Simulation summary

| Crystal | Space group | System | Theory | Remark | Result | experiment |
|---|---|---|---|---|---|---|
| In3AlP4 | Cm | (010) surface, 8.3 Å film | r2SCAN+rVV10 | - | electron affinity (EA) 3.9 eV | - |
| NbCo₆Ge₆ | P6/mmm | - | DFT-PBEsol | - | volume per atom 13 Å3/atom | - |
| InAl₂As₃ | P3m1 | biaxially strained by -1% in the (0001) plane ({111} in cubic notation) | hybrid DFT (HSE06) | - | calculated widest gap in the density of states around EF 1.723 eV; calculated E_gap (HOMO-LUMO) 1.723 eV | - |
| SrAl₂Si₂ | P3̄m1 | - | PBE+D3 | doubtful: it includes the strain energy of another functional's geometry | ΔHf -0.3 eV atom⁻¹ | - |
| (112̄0) CuInSe₂ surface | R3m | 6.2 Å thin film | DFT-PBE | - | mean nearest-neighbour distance 2.451 angstrom; slab thickness between the outermost nuclei 4.646 angstrom; min. internuclear distance 2.361 angstrom | - |
| γ-CuTi-type ZrAg | - | - | DFT (LDA) | - | density of electronic states g(E) within roughly 0.2 eV on either side of the Fermi level 0.563 states/eV per atom; mean carrier speed at the Fermi energy 4.789 10⁵ m/s | - |
| LiCd | Fd-3m | (311) surface, 7.8 Å film | DFT (LDA) | - | WF 3.8 eV | - |
| (112̄0) SrZrBi₂ surface | R3̄m | 6.5 Å thin film | DFT-PBEsol | - | density of electronic states g(E) within roughly 0.2 eV on either side of the Fermi level 0.911 states/eV per atom | - |
| (010) KYC₄ surface | C2/m | 5.8 Å thin film | DFT-PBE | - | specific surface energy 0.7 J/m2 | - |
| (112̄0) CsLuS₂ surface | R3̄m | 8.1 Å thin film | RPBE | - | electron affinity (EA) 1.6 eV | - |
| ordered Ga₀.₅Al₀.₅As₀.₅Sb₀.₅ | P3m1 | - | MACE-MPA-0 (machine-learned potential) | - | lowest zone-center optical phonon frequency (negative if imaginary) 41.35 1/cm | - |
| AlSb | - | thin film exposing the (100) face, about 14 Å thick, with phosphorus in place of the outermost antimony | PW91 | - | calculated band gap Eg 0.0 eV | - |
| Nb₂C | - | thin film exposing the (101̄0) face, about 8 Å thick, with tantalum in place of the outermost niobium | DFT-PBE | - | WF 3.7 eV | - |
| (100) CaN₂ surface | I4/mmm | 5.3 Å thin film | r2SCAN+D4 | doubtful: it includes the strain energy of another functional's geometry | specific surface energy 0.8 J/m2 | - |
| (100) NbNi₃ surface | Pmmn | 8.4 Å thin film | DFT (r2SCAN) | - | density of electronic states g(E) within roughly 0.2 eV on either side of the Fermi level 0.691 states/eV per atom | - |
| ZnAg₃ | P6₃/mmc | - | LDA (VWN) | - | density of electronic states g(E) within roughly 0.4 eV on either side of the Fermi level 0.278 states/eV per atom | - |
| (110) Ge surface | - | film thickness: 6.1 Å, termination: H | DFT-PBE | - | slab thickness between the outermost non-H nuclei 3.970 angstrom; d_min (non-H atoms only) 2.470 angstrom | - |
| ordered Mg₀.₇₅Hg₀.₂₅O | Cmmm | point defect Va_{O}× (next to 2 Hg and 4 Mg), periodic cell with 32 atoms | DFT-PBE | - | calculated widest gap in the density of states around EF 1.546 eV; calculated E_gap (HOMO-LUMO) 1.546 eV | - |
| SnSb₂Te₄ | - | two-dimensional crystal, +1% in-plane biaxial strain | DFT-PBEsol | - | IP 4.9 eV | - |
| MnBi₂Te₄ | R3̄m | two-dimensional crystal, 1L nanosheet | optB88-vdW | - | ΔHf -0.1 eV atom⁻¹ | - |
| Fe2PtCo | Pmmm | (110) surface, 6.3 Å film | PET-OMat-S (machine-learned potential) | - | specific surface energy 1.9 J/m2 | - |
| In6PAs5 | P3m1 | - | PBEsol0 | - | calculated widest gap in the density of states around EF 1.000 eV; calculated E_gap (HOMO-LUMO) 1.000 eV | - |
| inverse spinel MgGa₂O₄ | Imma | point defect Va_{Ga}× (4-fold site), 28 atoms per supercell, pure elements as reference | DFT-PBE | - | ΔEf 9.3 eV | - |
| (101̄0) wurtzite CdSe surface | - | 7.5 Å thin film | DFT-PBE | - | electron affinity (EA) 4.3 eV | CdSe (hexagonal, P63mc): electron affinity 4.95 eV |
| SrAlSi | P6̄m2 | point defect Ga_{Al}, site fraction 1/8 | SevenNet-l3i5 (machine-learned potential) | - | ΔE_sub -0.2 eV | - |
| La2ScTiO6 | I4/m | - | DFT-PBEsol | doubtful | ΔHf -3.4 eV atom⁻¹ | - |
| InAuPdSn | P3m1 | - | DFT-PBE | doubtful: it includes the strain energy of another functional's geometry | ΔHf -0.3 eV atom⁻¹ | - |
| ordered W₀.₂₅Mo₀.₇₅Se₁.₅Te₀.₅ | P3m1 | point defect Bi_{Te} (site 1 of 2), site fraction 1/6 | PBE+D3(BJ) | doubtful | net μ_spin per cell 0.297 μB; largest on-site spin moment 0.046 μB | - |
| B₄PN₃ | P4̄3m | - | DFT-PBEsol | - | average high-frequency dielectric constant 6.153 | - |
| (112̄0) CuPt-ordered In₀.₅Al₀.₅P surface | - | 6.1 Å thin film | PBEsol+D3(BJ) | - | specific surface energy 1.1 J/m2 | - |
| ordered SnSe₁.₂₅S₀.₇₅ | Cm | two-dimensional crystal, 1L nanosheet | DFT (LDA) | doubtful | IP 6.3 eV | - |
| Lu₃GaO₆ | R3̄ | - | DFT (r2SCAN) | - | a-axis length 9.155 angstrom; cell parameter along the c axis 10.54 angstrom | - |